Calculated properties

Task: estimate the DFT-PBEsol result for Cs2HgGeSe4 (I-42m).
Answer: mean electronic relative permittivity 5.917 and long-wavelength refractive index (mean over directions) 2.432

Q: What does EV93 give for the calcium palladium fluoride CaPdF$_{6}$ (Fm$\bar{3}$m)?
A: The mean electronic relative permittivity is 2.305, the long-wavelength refractive index (mean over directions) is 1.518 and the birefringence (extraordinary less ordinary index) is 0.000.

Q: What does AM05 give for the rubidium cesium niobium oxide Rb$_{2}$CsNbO$_{4}$ (I$\bar{4}$2m)?
A: The mean electronic relative permittivity is 2.732, the long-wavelength refractive index (mean over directions) is 1.653 and the birefringence (extraordinary less ordinary index) is -0.036.

Q: What does DFT-PBEsol give for TiSiS4 (I41/amd) (remark: doubtful)?
A: The mean electronic relative permittivity is 13.77 and the long-wavelength refractive index (mean over directions) is 3.710.

Q: What does DFT-r2SCAN give for the magnesium cadmium platinum oxide MgCdPtO$_{4}$ (Imma)?
A: The mean electronic relative permittivity is 5.017 and the long-wavelength refractive index (mean over directions) is 2.240.

Q: What does DFT-PBEsol give for Cd$_{2}$ZnS$_{2}$Te (I$\bar{4}$m2) (remark: doubtful)?
A: The mean electronic relative permittivity is 8.028 and the long-wavelength refractive index (mean over directions) is 2.833.

Q: What does HLE16 give for K$_{2}$TiCl$_{2}$I$_{4}$ (C2/m) (keeping the K$_{2}$HfCl$_{2}$I$_{4}$ lattice) (remark: doubtful)?
A: The mean electronic relative permittivity is 3.670 and the long-wavelength refractive index (mean over directions) is 1.916.

Task: estimate the DFT-PBEsol result for PbZn$_{3}$Se$_{3}$Te (P3m1) (remark: doubtful).
Answer: mean electronic relative permittivity 9.210 and long-wavelength refractive index (mean over directions) 3.035

Q: What does r2SCAN+D3(BJ)-ATM give for the zinc indium gallium oxide Zn$_{4}$InGaO$_{7}$ (P6$_{3}$/mmc)?
A: The mean electronic relative permittivity is 4.152 and the long-wavelength refractive index (mean over directions) is 2.038.

Q: What does DFT-r2SCAN give for the cesium rubidium gallium fluoride Cs$_{2}$RbGaF$_{6}$ (C2/m)?
A: The mean electronic relative permittivity is 2.213 and the long-wavelength refractive index (mean over directions) is 1.488.

Q: What does DFT (LDA) give for LaPbO$_{2}$Br (I4mm) (+2% biaxial strain parallel to (001))?
A: The mean electronic relative permittivity is 5.019, the long-wavelength refractive index (mean over directions) is 2.240 and the birefringence (extraordinary less ordinary index) is -0.134.

Q: What does r2SCAN+D4 give for orthorhombic Ba$_{2}$In$_{2}$O$_{5}$ (uniaxial [100] strain of +2.4%, laterally clamped)?
A: The mean electronic relative permittivity is 4.181 and the long-wavelength refractive index (mean over directions) is 2.045.